First-principles data

Compound  Symmetry  Case  Functional  Result
Ni6Ga2N  P4/mmm  -  r2SCAN meta-GGA  interband contribution to ε_2 at 0.5 eV 48; interband contribution to ε_2 at 0.75 eV 43; interband contribution to ε_2 at 1 eV 46; interband contribution to ε_2 at 1.25 eV 36; interband contribution to ε_2 at 1.5 eV 24; interband contribution to ε_2 at 2 eV 14
Ba2PdAuIn4  Amm2  -  r2SCAN meta-GGA  real part of the dielectric constant at a wavelength of 633 nm -1.1; imaginary relative permittivity (2nk) at 633 nm 16
YIr4Sn6  I-42m  193Ir Mössbauer spectrum  r2SCAN meta-GGA  iridium isomer shift referenced to metallic iridium -0.69 mm/s
Zr4RhAg  Cmmm  -  r2SCAN meta-GGA  C_abs/V of a small sphere in water (400–700 nm) 14 μm²/μm³; C_abs/V of a small sphere in water (700–1350 nm) 3.8 μm²/μm³